DFT results

Compound	Space group	Case	Functional	Remark	Result	measured
anti-CdCl2-type Cs$_{2}$O	-	-	SCAN	-	energy of formation -1.16 eV per atom	formation enthalpy = -82.7 kcal/mol, or -1.2 eV/atom (298 K)
In$_{2}$Au$_{3}$PdCa$_{2}$	No. 156	-	GGA-PBEsol	-	volume 21.1 Å³ per atom	-
Pb$_{4}$CoRu$_{3}$La$_{2}$	No. 115	-	PET-OMat-S (machine-learned potential)	-	volume 23.8 Å³ per atom	-
Zn$_{6}$NbY$_{5}$	No. 71	-	HSE	doubtful: it includes the strain energy of another functional's geometry	energy of formation -0.26 eV per atom	-
Cu$_{2}$MoHf$_{5}$	No. 139	-	GGA-PBEsol	-	energy of formation -0.02 eV per atom	-
Au$_{6}$LaSi$_{2}$	No. 123	-	SCAN+rVV10	doubtful: it relaxed to a cell whose proportions differ from the given one's by over 8%	density of states within about 0.2 eV of the Fermi level 0.337 states/eV per atom	-
Cd$_{5}$Mg$_{2}$Se$_{2}$Te$_{5}$	No. 160	-	r²SCAN	-	mean electron mass 0.14 electron masses	-
MnTiSb	No. 129	shear strain of +3.38% between the [001] and [100] directions	DFT-LDA	-	density of states within about 0.2 eV of the Fermi level 0.548 states/eV per atom	-
Cu$_{3}$Ta	No. 59	-	r²SCAN	-	reflectance at 589 nm 54.28 %; refractive index at 589 nm 3.743; extinction coefficient at 589 nm 3.201; refractive index at 193 nm 1.328; extinction coefficient at 193 nm 2.341	-
CdPb$_{4}$Te$_{5}$	No. 139	biaxial ε$_{∥}$ = -1%, (001) plane	r²SCAN	-	energy relative to the unstrained cell 2.571 meV/atom; mean in-plane stress, positive in tension -1.196 GPa	-
Ni3AgSn2Sb	Cm	-1.5% biaxial strain in the (100) plane	r2SCAN+rVV10	-	density of states within about 0.2 eV of the Fermi level 0.428 states/eV per atom; energy relative to the unstrained cell 4.115 meV/atom; mean in-plane stress, positive in tension -2.473 GPa	-
LaKCl$_{4}$	No. 123	keeping the KLaBr$_{4}$ lattice	WC	-	calculated band gap 2.92 eV	-
TaMg$_{2}$O$_{3}$	No. 12	-	MACE-MPA-0 (machine-learned potential)	-	volume 10.3 Å³ per atom	-
LaCrO4	I41/a	-	r²SCAN	-	density 5.261 g/cm³; mean distance to the nearest neighbour 1.847 Å; lattice constant a 5.188 Å; lattice constant c 11.96 Å; mean distance from the Cr site to its 4 nearest neighbours 1.717 Å	-
Ni$_{2}$RuTiGe$_{2}$	No. 99	-	PET-OMat-S (machine-learned potential)	-	bulk modulus 174 GPa	-
SnInAl$_{2}$Cu$_{2}$Sc$_{2}$	No. 65	biaxial ε$_{∥}$ = +1.5%, (100) plane	PET-MAD-S 1.6 (machine-learned potential)	-	energy relative to the unstrained cell 3.392 meV/atom; mean in-plane stress, positive in tension 1.963 GPa	-
FeNi2Ga	P4/mmm	at 7.5 GPa	HSEsol	-	net moment 0.99 μB per atom	FeNi2Ga (orthorhombic martensite) at ambient pressure: saturation moment per atom = 0.792 μB (5 K)
AlCu$_{4}$Sc$_{5}$	No. 123	+4.5% [100] uniaxial strain	HISS	-	calculated band gap 0.00 eV	-
RuScNa$_{2}$O$_{6}$	No. 123	P4/mmm-ordered, unlike-pair fraction 67%	rev-vdW-DF2	-	net moment 0.07 μB per atom	-
Ga$_{3}$B$_{3}$As$_{4}$Sb$_{2}$	No. 156	-	PET-OMAD-S (machine-learned potential)	-	volume 19.5 Å³ per atom	-
Cd$_{6}$S$_{5}$Te	No. 146	-0.5% [1$\bar{1}$00] uniaxial strain	r2SCANh	-	calculated band gap 1.92 eV	-
NaCuZrS3	Cmcm	-	GGA-PBEsol	doubtful	hole mass (harmonic mean over directions) 0.498 m_e	-
GaNiHf	No. 189	biaxial ε$_{∥}$ = +1.5%, (0001) plane	r²SCAN	-	strain normal to the (0001) plane -1.482 %	-
InAl$_{2}$Fe$_{3}$Co$_{6}$	No. 71	-0.75% [100] uniaxial strain	HSE	-	calculated band gap 0.00 eV	-